Calculated properties

| formula | space group | case | functional | remark | result |
|---|---|---|---|---|---|
| rock-salt scandium monosulfide | - | isolated Si impurity | r²SCAN | it replaces S; with a chemical potential of -4.1 eV for the replaced atom | impurity solution energy relative to its pure element -1.75 eV |
| neodymium metaphosphate (001) | C222_1, #20 | terminated by a half-occupied layer of O over O and PO3 | r²SCAN | - | mean surface energy γ 0.86 J/m2; occupied surface-state energy referenced to the valence band top 1.13 eV; energy of the lowest unoccupied surface state below the CBM 2.61 eV; average of the principal surface stresses (mean of both faces, tension positive) 0.8 N/m |
| yttrium aluminum garnet (YAG) | - | aluminum self-interstitial | DD-RSH-CAM | further charges may be stable | zero-phonon line energy E_ZPL for capture of a hole by the defect with charge +2 6.50 eV; structural relaxation energy after a defect of charge +2 captures a hole 2.37 eV; mean energy of the phonons coupled to hole capture by a centre of charge +2 59 meV; lower limit of the Huang-Rhys parameter for hole capture at q = +2 40.3; classical nonradiative hole-trapping barrier (defect charge +2 before capture) 1.80 eV; luminescence band maximum for radiative capture of a hole by the defect with charge +2 4.13 eV |
| yttrium scandate | P6_3cm, #185 | antisite yttrium on the scandium sublattice, growth conditions most conducive to defect formation | r2SCAN with HSE06 band edges | further charges may be stable | formation energy at the VBM for charge state 0 0.42 eV |
| CdPtGeO5 | C2/c, #15 | antisite cadmium on the platinum sublattice | r2SCAN with HSE06 band edges | further charges may be stable | (-2/-1) double acceptor level above the valence band 0.74 eV; (-2/-1) double acceptor level below the conduction band 1.62 eV |
| YAB (YAB) | R32, #155 | (11-23) face, terminated by 2 O (out of 3 O) over B, Al (out of Al2BO), a half-occupied layer of O, a half-occupied layer of O, Al, a half-occupied layer of B, O (out of YO), a half-occupied layer of O and 3 O, from the bulk band edges | r²SCAN | - | ionization energy 7.7 eV |
| CuAlOSe | P4/nmm, #129 | - | r²SCAN | - | computed band-gap energy 0.0 eV |
| Fe7Co intermetallic | C2/m, #12 | (001) face, terminated by Fe over Fe, Fe, Fe and Co and, on the other side, terminated by Fe over Fe, Fe and Co | r²SCAN | - | mean surface energy γ 2.63 J/m2; average of the principal surface stresses (mean of both faces, tension positive) 3.1 N/m |
| Ti2CN | P4/mmm, #123 | isolated Cu impurity | r²SCAN | it replaces C; with a chemical potential of -0.99 eV for the replaced atom | impurity solution energy relative to its pure element 2.97 eV |
| In4Sn3O12 (indium tin oxide) | P1, #1 | (01-1) face, terminated by 2 O over O, 2 O and InO, from the bulk band edges | HSE06 | - | ionization energy 8.1 eV |
| IrAs3 | Im-3 | Se on As's site, in the growth that favours it most | r2SCAN with HSE06 band edges | further charges may be stable | formation energy with the Fermi level at midgap 0.62 eV |
| Ca3Ir4Ge4 (calcium iridium germanide) | I-43m, #217 | (100) face, terminated by a half-occupied layer of Ca over 2 Ir | r²SCAN | - | WF 2.8 eV |
| BiSnSbO6 | P312 | O vacancy | r2SCAN with HSE06 band edges | further charges may be stable | (0/+2) transition level above the valence band 1.50 eV; (0/+2) transition level below the conduction band 1.94 eV; (-2/0) transition level above the valence band 2.99 eV; (-2/0) transition level below the conduction band 0.46 eV |
| Ca0.75Ni0.25Nb2O6 | Pbcn, #60 | randomly mixed alloy | r2SCAN+U | - | mean separation between nearest-neighbor nickel and oxygen atoms 2.14 angstrom; mean separation between nearest-neighbor calcium and oxygen atoms 2.34 angstrom |
| Co5B16 (cobalt boride) | Pmma, #51 | (100) face, terminated by B over Co | r²SCAN | - | WF 4.7 eV |
| ordered Ga0.75Al0.25N | Cm, #8 | substitutional carbon on the nitrogen site, crystallographic site 2a located at 0.44, 0, 0.77 | r2SCAN with HSE06 band edges | - | unpaired electron number in the q = +1 state 2; unpaired electron number in the q = 0 state 1; unpaired electron number in the q = -1 state 0.00 |